First-principles data

When Ir12Co2Ru (I4/m, No. 87) is calculated with BEEF-vdW (remark: doubtful: it includes the strain energy of another functional's geometry), the energy of mixing from Ir4Co and Ir4Ru in the I4/m structure is 4.505 meV/atom.